Computed values

With ωB97M-V/SMD//B3LYP-D4, we obtain for the second transition state in the aqueous cleavage of the Ga-P bond of Ga(OH)2(H2O)-PH2 (a cluster model of GaP) by HF (no further explicit waters, etchant at 1 mol/L, a path on which the metal first binds the new group; at this point: 2 H transfers) a Ga-P Wiberg bond order (bond to the leaving group) of 0.77, an intrinsic atomic orbital charge on the central Ga of 1.21 e and an intrinsic atomic orbital charge on the leaving P of -0.03 e.